Simulation summary

Task: estimate the DFT-HSE06 result for HgMg2S6Zn3 (P3m1).
Answer: theoretical energy band gap 2.10 eV